Computed values

t-phase Hf0.5Zr0.5O2 (space group P42/nmc), in-plane cell vectors of the polar phase's (001) plane scaled by +1% biaxial strain, own orientation of lowest energy, one special quasi-random Hf16Zr16O64 cell by DFT-PBEsol (remark: not checked against measurements) -> mean optical permittivity 5.33
Gd,Sc-codoped polar orthorhombic (Pca2_1) HfO2 with Gd on 3.12% and Sc on 3.12% of the cation sites and compensating vacancies on 1.56% of the O sites, σ = 0, single SQS configuration, Hf30GdScO63 by hybrid DFT (HSE06) (remark: not checked against measurements) -> mean optical permittivity 4.37
In/Nb co-substituted Pca2₁ ZrO2 (In on 3.12% of cation sites, Nb on 3.12% of cation sites), σ = 0, single SQS configuration, Zr30InNbO64 by hybrid DFT (HSE06) (remark: not checked against measurements) -> mean optical permittivity 4.71
tetragonal P42/nmc phase of ZrO2 with Ta substituting on 12.5% of the cation sublattice, charge-balanced by vacancies on 3.12% of the cation sites, σ = 0, single SQS configuration, Zr27Ta4O64 by DFT (LDA) (remark: not checked against measurements; the tetragonal cell is distorted, and is tetragonal only on average) -> mean optical permittivity 5.61
tetragonal (P42/nmc) ZrO2 with Sc on 6.25% of the cation sites and compensating vacancies on 1.56% of the O sites, clamped to the polar phase's (001) plane at +1% biaxial strain, in its own lowest orientation, one quasi-random Zr30Sc2O63 cell by DFT-PBEsol (remark: not checked against measurements) -> mean optical permittivity 5.47
P21/c monoclinic phase of Hf0.5Zr0.5O2 with Ba dopants at 3.12% of cation sites and charge-neutralizing O vacancies at 1.56% of sites, σ = 0, single SQS configuration, Zr16Hf15BaO63 by hybrid DFT (HSE06) (remark: not checked against measurements) -> mean optical permittivity 4.37
Gd/Ta co-substituted Pca2₁ Hf0.5Zr0.5O2 (Gd on 12.5% of cation sites, Ta on 12.5% of cation sites), σ = 0, single SQS configuration, Hf12Zr12Gd4Ta4O64 by r²SCAN+rVV10 (remark: not checked against measurements) -> mean optical permittivity 4.93
tetragonal (P42/nmc) HfO2 with Mn on 9.38% of the cation sites and compensating vacancies on 4.69% of the O sites, stress-free, one quasi-random Hf29Mn3O61 cell by DFT (LDA) (remark: not checked against measurements; the tetragonal cell is distorted, and is tetragonal only on average) -> mean optical permittivity 5.25
monoclinic (P21/c) ZrO2 with La on 6.25% of the cation sites, Gd on 6.25% of the cation sites and compensating vacancies on 3.12% of the O sites, stress-free, one quasi-random Zr28La2Gd2O62 cell by hybrid DFT (HSE06) (remark: not checked against measurements) -> mean optical permittivity 4.41
aluminum and vanadium co-doped tetragonal-phase ZrO2 (P42/nmc), at 9.38% and 9.38% of cation sites, respectively, σ = 0, single SQS configuration, Zr26Al3V3O64 by DFT-PBEsol (remark: not checked against measurements; the tetragonal cell is distorted, and is tetragonal only on average; the cell is held, and may deform if free) -> mean optical permittivity 5.62
tetragonal (P42/nmc) ZrO2 with La on 12.5% of the cation sites and compensating vacancies on 3.12% of the O sites, stress-free, one quasi-random Zr28La4O62 cell by hybrid DFT (HSE06) (remark: not checked against measurements; the tetragonal cell is distorted, and is tetragonal only on average) -> mean optical permittivity 4.63
monoclinic (P21/c) ZrO2 with La on 6.25% of the cation sites, Ge on 3.12% of the cation sites and compensating vacancies on 1.56% of the O sites, stress-free, one quasi-random Zr29La2GeO63 cell by DFT (r2SCAN) (remark: not checked against measurements) -> mean optical permittivity 4.75
Si-substituted HfO2 with the tetragonal P42/nmc structure and an Si cation fraction of 6.25%, in-plane cell vectors of the polar phase's (001) plane scaled by +2% biaxial strain, own orientation of lowest energy, one special quasi-random Hf30Si2O64 cell by DFT (r2SCAN) (remark: not checked against measurements; the tetragonal cell is distorted, and is tetragonal only on average) -> mean optical permittivity 4.50
t-phase (P42/nmc) ZrO2 with Y and Gd dopants on 6.25% and 6.25% of the cation sites and compensating vacancies on 3.12% of the O sublattice, σ = 0, single SQS configuration, Zr28Y2Gd2O62 by DFT (LDA) (remark: not checked against measurements) -> mean optical permittivity 5.42
P42/nmc-phase Hf0.5Zr0.5O2 whose cation sites are 6.25% Al and whose O sites are 1.56% vacant, the vacancies compensating the dopant, in-plane cell vectors of the polar phase's (111) plane scaled by +3% biaxial strain, own orientation of lowest energy, one special quasi-random Hf15Zr15Al2O63 cell by DFT (r2SCAN) (remark: not checked against measurements; the tetragonal cell is distorted, and is tetragonal only on average) -> mean optical permittivity 4.71
monoclinic (P21/c) Hf0.5Zr0.5O2 with S on 6.25% of the anion sites, stress-free, one quasi-random Hf16Zr16O60S4 cell by DFT-PBEsol (remark: not checked against measurements) -> mean optical permittivity 5.69
tetragonal (P42/nmc) ZrO2 with Mg on 6.25% of the cation sites and compensating vacancies on 3.12% of the O sites, clamped to the polar phase's (111) plane at 0% biaxial strain, in its own lowest orientation, one quasi-random Zr30Mg2O62 cell by r²SCAN+rVV10 (remark: not checked against measurements) -> mean optical permittivity 4.94
barium and molybdenum co-doped ZrO2, monoclinic P21/c polymorph, 6.25% and 6.25% of cation sites respectively, σ = 0, single SQS configuration, Zr28Ba2Mo2O64 by DFT (r2SCAN) (remark: not checked against measurements; the monoclinic phase is strongly distorted) -> mean optical permittivity 4.92
polar orthorhombic (Pca21) HfO2 with Si on 12.5% of the cation sites, with the dopants filling adjacent cation planes in turn, normal to the polar phase's a axis, stress-free, Hf28Si4O64 cell by r²SCAN+rVV10 (remark: not checked against measurements) -> mean optical permittivity 4.60
P42/nmc-phase HfO2 whose cation sites are 3.12% Mg and whose O sites are 1.56% vacant, the vacancies compensating the dopant, in-plane cell vectors of the polar phase's (001) plane scaled by -2% biaxial strain, own orientation of lowest energy, one special quasi-random Hf31MgO63 cell by DFT (LDA) (remark: not checked against measurements; the cell is held, and may deform if free) -> mean optical permittivity 5.13
Ge-substituted Hf0.5Zr0.5O2 with the tetragonal P42/nmc structure and an Ge cation fraction of 9.38%, σ = 0, single SQS configuration, Zr15Hf14Ge3O64 by hybrid DFT (HSE06) (remark: not checked against measurements; the tetragonal cell is distorted, and is tetragonal only on average) -> mean optical permittivity 4.50
monoclinic (P21/c) ZrO2 with Tb on 6.25% of the cation sites and compensating vacancies on 1.56% of the O sites, stress-free, one quasi-random Zr30Tb2O63 cell by DFT-PBEsol (remark: not checked against measurements) -> mean optical permittivity 5.20
monoclinic (P21/c) HfO2 with In on 3.12% of the cation sites and Ta on 3.12% of the cation sites, stress-free, one quasi-random Hf30InTaO64 cell by DFT-PBEsol (remark: not checked against measurements) -> mean optical permittivity 4.98
polar Pca2₁ Hf0.5Zr0.5O2 containing Fe on 18.8% of cation sites together with compensating O-site vacancies on 4.69% of O sites, σ = 0, single SQS configuration, Hf13Zr13Fe6O61 by DFT-PBEsol (remark: not checked against measurements; the gap is narrow, which makes responses unsure; an electronic state is unsure) -> mean optical permittivity 5.84